First-principles data

1. glassy SiO_x at x = 1.5 (Si₄₄O₆₆ structural model), reaction Si-O + H2 → Si-H + H-O of one molecule with one Si-O bond, at one 1.63 Å bond picked as typical, with the attacked Si bonded to 3 O and 1 Si, and the leaving O to 2 Si at an angle of 146° to the bond, at the transition state: r2SCAN+rVV10 (remark: the glass is a bond-switching model) Bader atomic charge Q of the attacked silicon centre 2.55 e, net atomic charge of the leaving O from Bader analysis -1.55 e, Bader charge of the molecule's attacking hydrogen -0.61 e, net atomic charge of the transferred H from Bader analysis 0.60 e
2. adsorbate-free Ir(111) surface, ordered monolayer of the thiol C11H24OS (R-SH → RS* + ½ H2, R = 11-hydroxyundecyl), coverage 5.24 molecules nm⁻², 1 per surface cell: rev-vdW-DF2 (remark: this kind of calculation missed its lab check; such tilts were far too large) inclination of the molecular tails to the surface normal 26 degrees
3. inward diffusion of F at the Si-terminated (021) face of the C49 phase of TiSi₂, axes a < c < b, 1.2 F atoms/nm², from its most stable site on the surface to that up to 2.37 Å deep: BEEF-vdW on rescaled rev-vdW-DF2 geometries (remark: not checked against measurements; the real surface would probably be partly covered by its own adatoms) overall ΔE‡ (no ZPE correction) 3.41 eV
4. a-ZrO₂/a-Al₂O₃ stack, Zr atom (bonded to 7 O at 1.99 to 2.35 Å; 2.0 Å from the defect's centre; 2.4 Å into the amorphous ZrO2 from the interface) at an O vacancy (charge +2; 4.2 Å into the amorphous ZrO2 from the interface) in a stack: HSE06 ΔSCF (remark: atoms' shifts narrowly missed their lab check; one small model of the interface; includes a wider rearrangement of the stack; atoms move off their sites) Zr 3d core-level shift with respect to the mean binding energy in the interior of a-ZrO₂ without the defect 0.59 eV